Computed values

ScSnSbTe4 [R3m]
functional: rVV10
lowest optical phonon at the zone centre (negative if imaginary): 31.33 cm⁻¹

Zn4Be2Se4STe [P1, No. 1]
functional: DFT-r2SCAN
lowest optical phonon at the zone centre (negative if imaginary): 65.76 cm⁻¹
mean electronic relative permittivity: 6.221
long-wavelength refractive index (mean over directions): 2.494

cubic CdSe [F-43m, No. 216], under biaxial strain of -3% in the (110) plane
functional: DFT-PBEsol
lowest optical phonon at the zone centre (negative if imaginary): 172.3 cm⁻¹

InMn2CuS4 [I-42m, No. 121]
functional: B3LYP
lowest optical phonon at the zone centre (negative if imaginary): 75.77 cm⁻¹

AlRu2Si2 [P-3m1, No. 164]
functional: AM05
lowest optical phonon at the zone centre (negative if imaginary): 138.2 cm⁻¹

Cs3RbS2 [P-4m2]
functional: PET-OMAD-S (machine-learned potential)
lowest optical phonon at the zone centre (negative if imaginary): 14.81 cm⁻¹
mean lattice thermal conductivity at 300 K: 1.061 W/(m K)
lattice thermal conductivity across the c axis at 300 K: 1.079 W/(m K)
lattice thermal conductivity along the c axis at 300 K: 1.026 W/(m K)
mean lattice thermal conductivity at 300 K with a single isotope of each element: 1.062 W/(m K)

In2CuSrGe [I4mm, No. 107], constrained to the SrAuIn2Ge lattice
functional: PET-MAD-S 1.6 (machine-learned potential)
lowest optical phonon at the zone centre (negative if imaginary): 75.01 cm⁻¹

PtMgCuSb [F-43m, No. 216]
functional: N12
lowest optical phonon at the zone centre (negative if imaginary): 74.92 cm⁻¹

InPdRuCd [F-43m, No. 216], constrained to the MgRuPdIn lattice
functional: PET-OMat-S (machine-learned potential)
lowest optical phonon at the zone centre (negative if imaginary): 150.2 cm⁻¹

RbKAuBi [Ama2]
functional: DFT-PBEsol
lowest optical phonon at the zone centre (negative if imaginary): 17.87 cm⁻¹

Pb2ZnMgAs4 [I-4, No. 82], constrained to the MgZnSn2As4 lattice
functional: MACE-MPA-0 (machine-learned potential)
lowest optical phonon at the zone centre (negative if imaginary): 42.90 cm⁻¹

CdHg4Zn3Te8 [R3m]
functional: Stillinger-Weber (force field)
lowest optical phonon at the zone centre (negative if imaginary): 15.00 cm⁻¹

HfAl2N2 [R-3m, No. 166]
functional: HSE06+D3(BJ)
lowest optical phonon at the zone centre (negative if imaginary): 194.9 cm⁻¹

Al2GaAs2Sb [I-4m2, No. 119], uniaxial strain ∥ [100]: +1.5%
functional: DFT-r2SCAN
lowest optical phonon at the zone centre (negative if imaginary): 72.22 cm⁻¹
mean lattice thermal conductivity at 300 K: 35.20 W/(m K)
lattice thermal conductivity across the c axis at 300 K: 38.73 W/(m K)
mean lattice thermal conductivity at 300 K with a single isotope of each element: 35.95 W/(m K)

KB3S5 [P1, No. 1], uniaxial strain ∥ [010]: +1.2%
functional: MACE-MPA-0 (machine-learned potential)
lowest optical phonon at the zone centre (negative if imaginary): 65.40 cm⁻¹

Ta4Nb3V [P4/mmm]
functional: DFT-PBEsol
lowest optical phonon at the zone centre (negative if imaginary): 39.71 cm⁻¹
resistivity from phonons at 300 K (in the basal plane): 19.76 μΩ cm
resistivity from phonons at 300 K (along c): 24.57 μΩ cm
electron-phonon coupling constant λ: 1.129
electrons' mean free path at 300 K: 2.509 nm

In2GeSTe2 [P3m1, No. 156]
functional: DFT-r2SCAN
lowest optical phonon at the zone centre (negative if imaginary): 40.46 cm⁻¹

AlIrZrMg [F-43m, No. 216]
functional: DFT-PBEsol
lowest optical phonon at the zone centre (negative if imaginary): 150.5 cm⁻¹
mean electronic relative permittivity: 19.41
long-wavelength refractive index (mean over directions): 4.406
birefringence (extraordinary less ordinary index): 0.000

Zn2Mg2Cs4As3P [Fmm2, No. 42]
functional: DFT-r2SCAN
lowest optical phonon at the zone centre (negative if imaginary): 54.88 cm⁻¹

Al2In3Ti3 [P-62m, No. 189]
functional: DFT-HSE06
lowest optical phonon at the zone centre (negative if imaginary): 78.09 cm⁻¹

HgNb3 [Pm-3n, No. 223]
functional: vdW-DF2
lowest optical phonon at the zone centre (negative if imaginary): 63.23 cm⁻¹

ordered ZrSe1.5Te0.5 [P3m1, No. 156]
functional: rev-vdW-DF2
lowest optical phonon at the zone centre (negative if imaginary): 24.18 cm⁻¹

SnHgCu2S2Se2 [C2, No. 5]
functional: DFT-r2SCAN
lowest optical phonon at the zone centre (negative if imaginary): 40.13 cm⁻¹

Cd3Ir2Fe [P4/mmm, No. 123], constrained to the FeIr2Al3 lattice
functional: DFT-r2SCAN
lowest optical phonon at the zone centre (negative if imaginary): 121.5 cm⁻¹

La2SbTe [P4/mmm, No. 123]
functional: DFT-PBEsol
lowest optical phonon at the zone centre (negative if imaginary): 54.94 cm⁻¹
resistivity from phonons at 300 K (in the basal plane): 22.73 μΩ cm
resistivity from phonons at 300 K (along c): 21.39 μΩ cm
electron-phonon coupling constant λ: 0.224
electrons' mean free path at 300 K: 10.24 nm

CsBe4P3 [P4/mmm]
functional: MACE-MPA-0 (machine-learned potential)
lowest optical phonon at the zone centre (negative if imaginary): 72.84 cm⁻¹

AuPd3Ca2 [R-3m, No. 166]
functional: DFT-PBEsol
lowest optical phonon at the zone centre (negative if imaginary): 57.18 cm⁻¹
resistivity from phonons at 300 K (in the basal plane): 15.37 μΩ cm
resistivity from phonons at 300 K (along c): 10.22 μΩ cm
electron-phonon coupling constant λ: 0.190
electrons' mean free path at 300 K: 12.52 nm

GaCaH5 [F-43m, No. 216]
functional: DFT-PBEsol
lowest optical phonon at the zone centre (negative if imaginary): -82.42 cm⁻¹
mean electronic relative permittivity: 7.391
long-wavelength refractive index (mean over directions): 2.719
birefringence (extraordinary less ordinary index): 0.000

ZrCu2Na2Se4 [C2/m, No. 12]
functional: DFT-HSE06
lowest optical phonon at the zone centre (negative if imaginary): 43.72 cm⁻¹

V2Mg3O8 [Cmce, No. 64], uniaxial strain ∥ [001]: +3.6%
functional: DFT-r2SCAN
lowest optical phonon at the zone centre (negative if imaginary): 140.7 cm⁻¹
mean electronic relative permittivity: 3.548
long-wavelength refractive index (mean over directions): 1.884

LuAuTe2 [R-3m]
functional: DFT-PBEsol
lowest optical phonon at the zone centre (negative if imaginary): 39.98 cm⁻¹

Au2LaSrP2 [P-3m1, No. 164]
functional: DFT-PBEsol
lowest optical phonon at the zone centre (negative if imaginary): 62.19 cm⁻¹